{"compound": "FrNiC2O6", "space_group": "R-3, no. 148", "method": "r2SCAN+U", "EFG Vzz (C) [×10²¹ V/m²]": 2.94, "quadrupole asymmetry parameter for carbon": 0.00, "EFG Vzz (O) [×10²¹ V/m²]": 10.5, "quadrupole asymmetry parameter for oxygen": 0.49, "modulus of the oxygen nuclear quadrupole coupling e²Qq/h [MHz]": 6.47, "highest zero-field quadrupole resonance frequency of the O nuclei [MHz]": 1.86}
{"compound": "C24H38N2O4", "space_group": "P-1, no. 2", "method": "r2SCAN+rVV10", "EFG Vzz (N) [×10²¹ V/m²]": 3.16, "quadrupole asymmetry parameter for nitrogen": 0.95, "modulus of the nitrogen nuclear quadrupole coupling e²Qq/h [MHz]": 1.56, "highest zero-field quadrupole resonance frequency of the N nuclei [MHz]": 1.54}
{"compound": "CsH3P2O6", "space_group": "P-1, no. 2", "method": "DFT-r2SCAN", "EFG Vzz (Cs) [×10²¹ V/m²]": 1.25, "quadrupole asymmetry parameter for cesium": 0.89, "modulus of the cesium nuclear quadrupole coupling e²Qq/h [MHz]": 0.103, "highest zero-field quadrupole resonance frequency of the Cs nuclei [MHz]": 0.020}
{"compound": "Al2Co3Hf", "space_group": "P-3m1, no. 164", "method": "DFT-r2SCAN", "EFG Vzz (Hf) [×10²¹ V/m²]": 2.12, "quadrupole asymmetry parameter for hafnium": 0.98, "modulus of the hafnium nuclear quadrupole coupling e²Qq/h [MHz]": 172, "highest zero-field quadrupole resonance frequency of the Hf nuclei [MHz]": 33.1}
{"compound": "CrMgNaF6", "space_group": "P-31c, no. 163", "method": "r2SCAN+U", "EFG Vzz (F) [×10²¹ V/m²]": 7.21, "quadrupole asymmetry parameter for fluorine": 0.65}
{"compound": "PtBaAs2", "space_group": "Cm, no. 8", "method": "r2SCAN+rVV10", "EFG Vzz (Ba) [×10²¹ V/m²]": 13.5, "quadrupole asymmetry parameter for barium": 0.44, "modulus of the barium nuclear quadrupole coupling e²Qq/h [MHz]": 77.1, "highest zero-field quadrupole resonance frequency of the Ba nuclei [MHz]": 39.8}
{"compound": "Sn3PtLa", "space_group": "Cmmm, no. 65", "method": "DFT-r2SCAN", "EFG Vzz (La) [×10²¹ V/m²]": -2.62, "quadrupole asymmetry parameter for lanthanum": 0.96, "modulus of the lanthanum nuclear quadrupole coupling e²Qq/h [MHz]": 13.1, "highest zero-field quadrupole resonance frequency of the La nuclei [MHz]": 2.52}
{"compound": "LaAuTe2", "space_group": "Pbcm", "method": "r2SCAN+rVV10", "EFG Vzz (La) [×10²¹ V/m²]": -4.59, "quadrupole asymmetry parameter for lanthanum": 0.38, "modulus of the lanthanum nuclear quadrupole coupling e²Qq/h [MHz]": 22.9, "highest zero-field quadrupole resonance frequency of the La nuclei [MHz]": 4.83}